We ran PET-OMat-S (machine-learned potential) on Ag2InGaTe4 (space group I-42m) (remark: without LO-TO splitting) and found that its highest zone-center phonon frequency is 192 cm⁻¹. When the titanium molybdenum nitride Ti3MoN2 (space group Imm2) is calculated with PET-OMat-S (machine-learned potential) (remark: without LO-TO splitting), the highest zone-center phonon frequency is 634 cm⁻¹. We ran DFT-r2SCAN on K2SeCl4 (space group I4/mmm) (same cell size and shape as K2TeCl4) (remark: without LO-TO splitting) and found that its highest zone-center phonon frequency is 256 cm⁻¹. When the Cd-Ag compound Cd2Ag3 (space group Immm) is calculated with SevenNet-l3i5 (machine-learned potential) (remark: without LO-TO splitting), the highest zone-center phonon frequency is 128 cm⁻¹.